First-principles data

With ωB97X-D3(BJ), we obtain for gaseous NiI(NH2)⁺ (doublet, rearranged, cation of: amidoiodonickel) (remark: a ground state's spin is unsure) a distance between the nickel and iodine atoms of 2.651 Å and a distance between the nickel and nitrogen atoms of 1.964 Å. Calculations on the gas-phase protolysis NiCp2 + HI → NiCpI + CpH with ωB97X-D3(BJ) yield a new Ni–I bond length in the first product of 2.40 Å, a Mayer bond order of the new Ni-I bond in the first product of 1.12, a Hirshfeld partial charge on the Ni atom of the first product of 0.20 e, a d(H–C) of the new bond in the second product of 1.11 Å and a Mayer bond order of the new H-C bond in the second product of 0.92.